Calculated properties

amorphous InGaZnO4, O atom (bonded to 3 In and 1 Zn; 2.46 Å from the defect) at an O vacancy (charge +2; the missing O was bonded to 3 In and 1 Ga; nearest metals In at 2.2 Å, Ga at 2.4 Å, In at 2.4 Å, In at 2.6 Å and Ga at 3.4 Å) by LAK on r2SCAN geometries (remark: such values missed their lab check; a learned potential made the glass) -> nuclear quadrupole coupling constant C_Q of ¹⁷O 2.38 MHz